Calculated properties

Calculations on an O atom (bonded to 1 Ga and 2 Zn; 2.96 Å from the defect) at interstitial H (charge -1; as H on metal; nearest metals Zn at 1.6 Å, Zn at 1.7 Å, Zn at 2.3 Å, Zn at 2.5 Å and Ga at 2.9 Å) in amorphous Ga-Zn oxide (Ga:Zn = 1:2) with HSE06 on r²SCAN geometries (remark: such values missed their lab check; a learned potential made the glass; usually not the lowest form at this charge) yield a ¹⁷O quadrupolar coupling constant C_Q of 3.74 MHz. With r²SCAN+rVV10, we obtain for the etch step (*N)SiF3 + Cl(g) → *N• + SiClF3(g) (Cl• breaking the last Si-N back bond, from the Si side; once the site has reacted with 2 HF) on amorphous Si3N4 with 4.3 F and 4.3 NH per nm² (at a site where one Si atom starts bonded to F at 1.57, F at 1.58, F at 1.58, N at 1.67 Å, 1.16 nm² cell) (remark: this method missed its lab check on barriers; a higher saddle may lie on the way; its edge-sharing tetrahedra may be unusually reactive; one patch of a glass that a learned potential made; one site of one small amorphous model; semilocal DFT tends to lower or remove radicals' barriers; the surface is metastable, as it has a lower form) an intrinsic activation energy (relative to the adsorbed reactant) of 1.11 eV and a max_(i<j) (E$_{j}$ − E$_{i}$) along the reaction path, including desorption of 1.56 eV. Calculations on an O atom (bonded to 1 Ga and 3 Zn; 3.14 Å from the defect) at an O vacancy holding two H (charge 0; as two H on metals; the missing O was bonded to 4 Zn; nearest metals Zn at 1.8 Å, Zn at 2.1 Å, Zn at 2.4 Å, Zn at 2.8 Å and Ga at 3.4 Å) in non-crystalline In–Ga–Zn oxide with [In]:[Ga]:[Zn] = 1:3:6 with HSE06 on r²SCAN geometries (remark: such values missed their lab check; a learned potential made the glass) yield a ¹⁷O quadrupolar coupling constant C_Q of -1.07 MHz. With r²SCAN+rVV10, we obtain for an antiparallel bilayer of CdI$_{2}$-type ZnBr$_{2}$ on ZrSe$_{2}$ with AbC BaC stacking (sites lettered from the bottom, anions in capitals, strained to a common lattice) (remark: not checked against measurements) a valence band edge E$_{v}$ at the zone centre relative to the vacuum above the top surface of -5.867 eV, a contribution of layer 1 from the bottom to the valence band maximum of 100 %, a contribution of layer 2 from the bottom to the valence band maximum of 0.00 %, a CBM at M vs. vacuum (top surface) of -5.133 eV, a layer 1 contribution to the CBM (layers counted from the bottom) of 99 % and a layer 2 contribution to the CBM (layers counted from the bottom) of 1 %. Calculations on the etch step *In + *OH + HBr(g) → *In-Br + H2O(g) (HBr turning OH into H2O) on hydroxylated bixbyite In$_{2}$O$_{3}$(111) with 3.4 bridging OH per nm² (1.78 nm² cell) with rev-vdW-DF2//r²SCAN+rVV10 (remark: not checked against measurements; a better way to the gas may need less) yield a desorption energy E$_{des}$ of the volatile product of 0.90 eV. With r²SCAN+rVV10//rev-vdW-DF2, we obtain for solid Fe(C8H18N3)2(tmeda) (C8H18N3 has SMILES CC(C)(C)N=N[N-]C(C)(C)C) (molecular crystal, space group C2/c, 2 formula units per primitive cell) (remark: the same calculation in rev-vdW-DF2 missed its lab check on differences between like compounds) an electronic energy change on sublimation (no vibrational terms) of 147.2 kJ/mol and an approximate solid-to-gas enthalpy change at 298 K (static energy change − 2RT) of 142.2 kJ/mol. Calculations on an O atom (bonded to 2 In and 2 Ga; 3.54 Å from the defect) at interstitial H (charge -1; as a hydroxyl; nearest metals Ga at 2.4 Å, Ga at 2.6 Å, Ga at 2.6 Å, In at 2.7 Å and In at 3.4 Å) in amorphous ternary oxide containing indium and gallium in a mole ratio of 1 to 1 with r2SCAN (remark: such values missed their lab check; a learned potential made the glass; metals trap two of the electrons, and in HSE06 such forms are almost never as stable as charge +1) yield a ¹⁷O quadrupolar coupling constant C_Q of 1.22 MHz and a quadrupolar asymmetry of 0.39. Calculations on interstitial N next to a vacancy of Ru in Ru [P63/mmc] with RPBE (remark: not checked against measurements) yield a formation energy above that of the most favorable N site of 1.42 eV. Calculations on gaseous MeSH (name: methanethiol) with binary-encounter-Bethe (BEB) theory on G0W0 levels//ωB97X-D3(BJ) (remark: this method missed its lab check) yield a peak total electron-impact ionisation cross-section of 7.54 Å². With r²SCAN+rVV10, we obtain for the reaction Zr-O + CH3OH → Zr-OCH3 + H-O of one molecule with one Zr-O bond in ZrO$_{2}$ glass (at one 2.18 Å bond picked for a low product, with the attacked Zr bonded to 6 O, and the leaving O to 4 Zr at angles of 100°, 103° and 106° to the bond, in the product) (remark: a learned potential made the glass; other bonds change too; the attacked bond doesn't fully break) a net Bader charge of the zirconium atom under attack of 2.64 e, a leaving O Bader charge of -1.37 e, a Bader charge of the molecule-derived O of -1.22 e and an AIM charge on the hydrogen atom being transferred of 0.67 e. Calculations on cleavage of Si$_{2}$Cl$_{6}$* into SiCl$_{2}$SiCl$_{3}$* and Cl* on NiSi(111) with Ni/Si termination and 1.9 preadsorbed EtCp per nm² (1.54 nm² cell) with harmonic transition-state theory on RPBE//rev-vdW-DF2 (remark: the barrier may be too low, as DFT didn't follow the whole path; may be too fast, as any rise to the separated fragments isn't counted; the reactant is unbound in this method, so this means little) yield a log10 k$_{fwd}$ (s⁻¹) at 200 °C of 4.9, a log10 k$_{fwd}$ (s⁻¹) at 300 °C of 6.4 and a log10 k$_{fwd}$ (s⁻¹) at 400 °C of 7.5. Calculations on an O atom (bonded to 2 In, 1 Ga and 1 Zn; 2.51 Å from the defect) at interstitial H (charge -1; as a hydroxyl; nearest metals Zn at 2.4 Å, In at 2.5 Å, Zn at 2.7 Å, In at 2.8 Å and In at 3.0 Å) in non-crystalline In–Ga–Zn oxide with [In]:[Ga]:[Zn] = 4:1:1 with LAK on r²SCAN geometries (remark: such values missed their lab check; a learned potential made the glass; it may ionize in a larger cell; metals trap two of the electrons, and in HSE06 such forms are almost never as stable as charge +1) yield a ¹⁷O quadrupolar coupling constant C_Q of -1.77 MHz. Calculations on the Ta$_{Hf}$-Sr$_{Hf}$ associate in m-hafnium oxide (in its lowest form at each charge) with HSE06 (remark: not checked against measurements) yield a charge-state -2 relaxation volume, Fermi level pinned to the valence band edge of 11.8 Å³ and a relaxation volume in charge state -2 with the Fermi level at the conduction band minimum of 11.6 Å³. Calculations on a Ga atom (bonded to 5 O; 3.53 Å from the defect) at an O vacancy holding one H (charge +1; as H on metal; the missing O was bonded to 1 In, 2 Ga and 1 Zn; nearest metals Ga at 1.8 Å, Zn at 2.1 Å, Ga at 2.3 Å, In at 2.4 Å and Ga at 3.5 Å) in non-crystalline In–Ga–Zn oxide with [In]:[Ga]:[Zn] = 1:4:1 with HSE06 on r²SCAN geometries (remark: such values missed their lab check; a learned potential made the glass) yield a C_Q (e²qQ/h) of ⁷¹Ga of 11.9 MHz. Calculations on the point defect Pd$_{i}$ in niobium nitride (NbN) [P-6m2] with PBEsol on r²SCAN geometries (remark: not checked against measurements) yield an E$_{sol}$(Pd) vs. bulk Pd of 11.09 eV. Calculations on a Hf$_{0.5}$Zr$_{0.5}$O$_{2}$(001) thin-film capacitor (polar Pca21 phase, LaO-terminated LaNiO$_{3}$(001) electrodes, short-circuited) (8 cation planes thick, ordered alloy, cubic perovskite LaNiO3 strained to fit the film, abrupt single-domain model, polarization counted from cubic fluorite) with r²SCAN+rVV10 (remark: not checked against measurements; the electrode is strained by up to 6.2%; an electrode reconstructed) yield an out-of-plane electric field in the film (negative when opposite to the polarization) of -2.1 MV/cm.